First-principles data

| Compound | Case | Functional | Remark | Result |
|---|---|---|---|---|
| hcp Ru(0001) with a thin melt-quenched SiC overlayer | overlayer of 43 atoms/nm², configurational average (n = 2), 101 Å² surface supercell | r2SCAN + Boltzmann transport | this method missed its lab check; a learned potential made the layer | 1 − p, with p the Fuchs specularity parameter (0 for specular reflection) 0.613; surface-scattering contribution to the resistivity–thickness product per surface, thick-film limit 4.38 μΩ cm nm |
| CsCl-structured IrAl(110) with 1 Ta adatom/cell | surface area per cell: 101 Å² | LAK + Boltzmann transport | the same calculation in r2SCAN missed its lab check on pure metals; a wider cell would probably scatter more | 1 − p, with p the Fuchs specularity parameter (0 for specular reflection) 0.381; resistivity size-effect coefficient per surface, Δρ × t, thick-film limit, average over current directions 18.59 μΩ cm nm; Δρ·d per surface, thick-film limit, I ∥ [001] 8.70 μΩ cm nm; Δρ·d per surface, thick-film limit, I ∥ [1-10] 28.79 μΩ cm nm; diffuse scattering cross section per defect 9.6 Å²; Δ(ρt) relative to the clean surface, per defect per nm² 4.71 μΩ cm nm |
| hcp Ru(10-10) with a thin melt-quenched TiN overlayer | overlayer of 43 atoms/nm², averaged over 2 samples, substrate cut with a first interlayer spacing of 0.78 Å, surface cell area 92 Å² | PBEsol + Boltzmann transport | the same calculation in r2SCAN missed its lab check; a learned potential made the layer; so thin a layer can crystallize, which makes the result depend on the cell; a lower electronic state was found but not used | 1 − p, with p the Fuchs specularity parameter (0 for specular reflection) 0.720; resistivity size-effect coefficient per surface, Δρ × t, thick-film limit, average over current directions 4.88 μΩ cm nm; Δρ·d per surface, thick-film limit, I ∥ [1-210] 6.36 μΩ cm nm; Δρ·d per surface, thick-film limit, I ∥ [0001] 3.40 μΩ cm nm |
| hcp Ru(10-10) with one adsorbed Cl atom per cell | cut with its top layer 0.78 Å above the next, 92 Å² surface cell | PBEsol + Boltzmann transport | the same calculation in r2SCAN missed its lab check | 1 − p, with p the Fuchs specularity parameter (0 for specular reflection) 0.621; resistivity size-effect coefficient per surface, Δρ × t, thick-film limit, average over current directions 4.21 μΩ cm nm; Δρ·d per surface, thick-film limit, I ∥ [1-210] 5.25 μΩ cm nm; Δρ·d per surface, thick-film limit, I ∥ [0001] 3.18 μΩ cm nm; diffuse scattering cross section per defect 16.3 Å²; Δ(ρt) relative to the clean surface, per defect per nm² 1.11 μΩ cm nm |
| fcc Al(111) under a thin melt-quenched SiO2 layer deposited with about 4 extra O atoms per nm² | overlayer of 42 atoms/nm², configurational average (n = 2), 111 Å² surface supercell | PBEsol + Boltzmann transport | the same calculation in r2SCAN missed its lab check; a learned potential made the layer | 1 − p, with p the Fuchs specularity parameter (0 for specular reflection) 0.884; surface-scattering contribution to the resistivity–thickness product per surface, thick-film limit 7.90 μΩ cm nm |
| (111) surface of L1_2 Al3Zr with one F adatom per cell | surface area per cell: 116 Å² | r2SCAN + Boltzmann transport | this method missed its lab check on pure metals; a wider cell would probably scatter more | 1 − p, with p the Fuchs specularity parameter (0 for specular reflection) 0.564; surface-scattering contribution to the resistivity–thickness product per surface, thick-film limit 9.90 μΩ cm nm; diffuse scattering cross section per defect 8.3 Å²; Δ(ρt) relative to the clean surface, per defect per nm² 1.46 μΩ cm nm |
| bcc Mo(100) with one adsorbed F atom per cell | 159 Å² surface cell | r2SCAN + Boltzmann transport | this method missed its lab check; the bare face reconstructs in this cell | 1 − p, with p the Fuchs specularity parameter (0 for specular reflection) 0.674; surface-scattering contribution to the resistivity–thickness product per surface, thick-film limit 8.63 μΩ cm nm; diffuse scattering cross section per defect 6.5 Å²; Δ(ρt) relative to the clean surface, per defect per nm² 0.83 μΩ cm nm |
| MnP-type NiSi(010) roughened by a half-monolayer strip of its own atoms between two straight steps | step spacing ≈ 11.1 Å, surface cell area 114 Å² | LAK + Boltzmann transport | the same calculation in r2SCAN missed its lab check on pure metals; the bare face reconstructs in this cell | 1 − p, with p the Fuchs specularity parameter (0 for specular reflection) 0.696; resistivity size-effect coefficient per surface, Δρ × t, thick-film limit, average over current directions 15.15 μΩ cm nm; thick-film resistivity increase times thickness per surface for current along [100], parallel to the steps 8.37 μΩ cm nm; single-surface contribution to Δρ·d in a thick film with [001] current transverse to the steps 22.01 μΩ cm nm |
| fcc-Cu(100) + 1 N adatom/cell | surface area per cell: 102 Å² | PBEsol + Boltzmann transport | the same calculation in r2SCAN missed its lab check | 1 − p, with p the Fuchs specularity parameter (0 for specular reflection) 0.601; surface-scattering contribution to the resistivity–thickness product per surface, thick-film limit 6.89 μΩ cm nm; diffuse scattering cross section per defect 60.8 Å²; Δ(ρt) relative to the clean surface, per defect per nm² 6.97 μΩ cm nm |
| F/PtAl2(110) (fluorite structure, 1 adatom/cell) | surface area per cell: 148 Å² | PBEsol + Boltzmann transport | the same calculation in r2SCAN missed its lab check on pure metals | 1 − p, with p the Fuchs specularity parameter (0 for specular reflection) 0.450; resistivity size-effect coefficient per surface, Δρ × t, thick-film limit, average over current directions 6.52 μΩ cm nm; Δρ·d per surface, thick-film limit, I ∥ [1-10] 5.53 μΩ cm nm; Δρ·d per surface, thick-film limit, I ∥ [001] 7.53 μΩ cm nm; diffuse scattering cross section per defect 13.6 Å²; Δ(ρt) relative to the clean surface, per defect per nm² 1.98 μΩ cm nm |
| hcp Ru(10-10) with a thin melt-quenched Al2O3 overlayer | overlayer of 49 atoms/nm², averaged over 2 samples, substrate cut with a first interlayer spacing of 0.78 Å, surface cell area 92 Å² | LAK + Boltzmann transport | the same calculation in r2SCAN missed its lab check; a learned potential made the layer | 1 − p, with p the Fuchs specularity parameter (0 for specular reflection) 0.818; resistivity size-effect coefficient per surface, Δρ × t, thick-film limit, average over current directions 5.53 μΩ cm nm; Δρ·d per surface, thick-film limit, I ∥ [1-210] 7.16 μΩ cm nm; Δρ·d per surface, thick-film limit, I ∥ [0001] 3.90 μΩ cm nm |
| Al-terminated C15 Al2Ca(100) with a flat, clean surface | primitive surface mesh | PBEsol + Boltzmann transport | the same calculation in r2SCAN missed its lab check on pure metals | 1 − p, with p the Fuchs specularity parameter (0 for specular reflection) 0.499; resistivity size-effect coefficient per surface, Δρ × t, thick-film limit, average over current directions 11.44 μΩ cm nm; thickness times the resistivity added by one surface of a thick film, for current along whichever of two perpendicular surface axes is less resistive 6.46 μΩ cm nm; contribution of one surface to (ρ_film − ρ_bulk)·t at large thickness t, along the higher-resistivity of two orthogonal in-plane transport directions 16.44 μΩ cm nm; 1 - p, unrelaxed (0 for a specular surface) 0.514; thickness-normalised excess resistivity Δρ·d for one surface of a thick film, 100% diffuse scattering 22.94 μΩ cm nm |
| face-centred cubic iridium (100) with 7.6 × 10¹⁸ hydrogen atoms per m², deposited randomly and annealed | configurational average (2 samples), supercell area A = 118 Å² | LAK + Boltzmann transport | the same calculation in r2SCAN missed its lab check | 1 − p, with p the Fuchs specularity parameter (0 for specular reflection) 0.430; surface-scattering contribution to the resistivity–thickness product per surface, thick-film limit 3.23 μΩ cm nm |
| Cu-terminated θ-CuAl2(001) with a flat, clean surface | primitive surface mesh | r2SCAN + Boltzmann transport | this method missed its lab check on pure metals | 1 − p, with p the Fuchs specularity parameter (0 for specular reflection) 0.192; surface-scattering contribution to the resistivity–thickness product per surface, thick-film limit 3.83 μΩ cm nm; 1 - p, unrelaxed (0 for a specular surface) 0.184; thickness-normalised excess resistivity Δρ·d for one surface of a thick film, 100% diffuse scattering 19.90 μΩ cm nm |
| thin melt-and-quench TaN overlayer on the (010) surface of MnP-type NiSi | overlayer of 44 atoms/nm², configurational average (n = 2), 114 Å² surface supercell | LAK + Boltzmann transport | the same calculation in r2SCAN missed its lab check on pure metals; a learned potential made the layer | 1 − p, with p the Fuchs specularity parameter (0 for specular reflection) 0.907; resistivity size-effect coefficient per surface, Δρ × t, thick-film limit, average over current directions 19.73 μΩ cm nm; Δρ·d per surface, thick-film limit, I ∥ [100] 15.17 μΩ cm nm; Δρ·d per surface, thick-film limit, I ∥ [001] 24.29 μΩ cm nm |
| Al-terminated L12 Al3Sc(100) with a flat, clean surface | primitive surface mesh | r2SCAN + Boltzmann transport | this method missed its lab check on pure metals | 1 − p, with p the Fuchs specularity parameter (0 for specular reflection) 0.013; surface-scattering contribution to the resistivity–thickness product per surface, thick-film limit 0.36 μΩ cm nm; 1 - p, unrelaxed (0 for a specular surface) 0.020; thickness-normalised excess resistivity Δρ·d for one surface of a thick film, 100% diffuse scattering 26.80 μΩ cm nm |